Computed values

r2SCAN+rVV10 run on monoclinic C17H16HgO2S2 (P21, monoclinic) finished: effective mass of electrons = 5.70 m0
r2SCAN+rVV10 run on monoclinic Pb2HgS2I2 (C2/m, monoclinic) finished: effective mass of electrons = 0.40 m0
r2SCAN+U run on Sr3Fe2WO9 (C2/m) finished: effective mass of electrons = 2.10 m0
DFT (r2SCAN) run on hexagonal LuZn3P3 (P63/mmc, hexagonal) finished: effective mass of electrons = 0.42 m0
r2SCAN+rVV10 run on monoclinic LiCuCl4 (P21/c, monoclinic) finished: effective mass of electrons = 1.60 m0
r2SCAN+U run on triclinic MnSb3(PO4)6 (P1, triclinic) finished: effective mass of electrons = 24.00 m0
DFT (r2SCAN) run on monoclinic BaWO4 (P21/m, monoclinic) finished: effective mass of electrons = 1.10 m0
DFT (r2SCAN) run on orthorhombic YSeF (Cmcm, orthorhombic) finished: effective mass of electrons = 2.00 m0
r2SCAN+rVV10 run on monoclinic Fr2Tl3Br5 (C2/m, monoclinic) finished: effective mass of electrons = 1.00 m0
r2SCAN+rVV10 run on monoclinic Rb2YPuS4 (P2/m, monoclinic) finished: effective mass of electrons = 10.00 m0
DFT (r2SCAN) run on Rb2LuSi4O10F (P21/m) finished: effective mass of electrons = 0.50 m0
r2SCAN+rVV10 run on orthorhombic ordered K1.5Li0.5Se (Ibam, orthorhombic) finished: effective mass of electrons = 0.33 m0
r2SCAN+rVV10 run on triclinic NpPuO6 (P-1, triclinic) finished: effective mass of electrons = 8.70 m0
DFT (r2SCAN) run on tetragonal SrB2C2 (I4/mcm, tetragonal) finished: effective mass of electrons = 0.82 m0
DFT (r2SCAN) run on trigonal Cs2PtHgH6 (P-3m1, trigonal) finished: effective mass of electrons = 0.96 m0
DFT (r2SCAN) run on Tl-1212 TlBa2PrCu2O7 finished: effective mass of electrons = 0.96 m0
DFT (r2SCAN) run on CuSeO3 (P-1) finished: effective mass of electrons = 22.00 m0
r2SCAN+rVV10 run on tetragonal Na2PaBr6 (P42/mnm, tetragonal) finished: effective mass of electrons = 26.00 m0
r2SCAN+rVV10 run on monoclinic C4H10N4S2 (P21/c, monoclinic) finished: effective mass of electrons = 2.50 m0
DFT (r2SCAN) run on triclinic CsYSe3O8 (P-1, triclinic) finished: effective mass of electrons = 2.00 m0
DFT (r2SCAN) run on SmPO4 (P6422) finished: effective mass of electrons = 0.79 m0
r2SCAN+rVV10 run on C8H26O4Pt2 (P-1) finished: effective mass of electrons = 2.80 m0
DFT (r2SCAN) run on sorensenite (Na4Be2SnSi6O18·2H2O) finished: effective mass of electrons = 0.61 m0
r2SCAN+U run on Cu3MgMn4O12 (Im-3) finished: effective mass of electrons = 1.10 m0
r2SCAN+U run on monoclinic NiPdO3 (C2/c, monoclinic) finished: effective mass of electrons = 1.90 m0
r2SCAN+rVV10 run on monoclinic RbTaSBr4 (C2, monoclinic) finished: effective mass of electrons = 1.40 m0
DFT (r2SCAN) run on Cs3NbH8 (Cm) finished: effective mass of electrons = 1.60 m0
r2SCAN+U+rVV10 run on triclinic LiVCl4 (P-1, triclinic) finished: effective mass of electrons = 19.00 m0
r2SCAN+rVV10 run on Rb2K2HgAs2 (R-3m) finished: effective mass of electrons = 0.29 m0
r2SCAN+rVV10 run on monoclinic HgPuO2(TeO3)2 (C2/m, monoclinic) finished: effective mass of electrons = 8.10 m0
r2SCAN+rVV10 run on rhombohedral Cr2S3 (R-3m, rhombohedral) finished: effective mass of electrons = 3.60 m0
DFT (r2SCAN) run on orthorhombic Ba2YF7 (Pnma, orthorhombic) finished: effective mass of electrons = 0.59 m0